DFT results

the barium indium phosphide Ba₃In₂P₄ in C2/m was studied in r²SCAN, where its formation energy equals -0.97 eV atom⁻¹.
Within vdW-DF-C09, ilmenite-type ZnSnO3 in R-3 (remark: doubtful: it includes the strain energy of another functional's geometry) is found to have a formation energy of -1.68 eV atom⁻¹.